- amorphous InGaZnO4 (cooled at 3 K/ps), O atom (bonded to 3 In; 3.60 Å from the defect) at interstitial H (charge -1; as a hydroxyl; nearest metals Ga at 2.4 Å, In at 2.7 Å, Ga at 2.7 Å, In at 2.9 Å and Ga at 3.2 Å): r2SCAN (remark: not checked against measurements; a learned potential made the glass; it may ionize in a larger cell; metals trap two of the electrons, and in HSE06 such forms are almost never as stable as charge +1; without the cell's charged background, about 0.2 eV higher per unit of positive charge; with the core hole its sign may differ) ΔE$_B$(O 1s, initial state) with respect to the pristine-film O average -0.49 eV, initial-state O 1s core-level binding energy shift relative to the same atom in the defect-free structure -0.09 eV